DFT results

Crystal; Space group; Method; Mean atomic volume [Å3/atom]
Pt5Al6; Immm; LDA; 14.7
CuPdPtFe; I-4m2, #119; LDA; 12.9
TaW3Co8; P-4m2; PBEsol; 11.8
Zn2PtY3; P-3m1, #164; SevenNet-0 (machine-learned potential); 22.3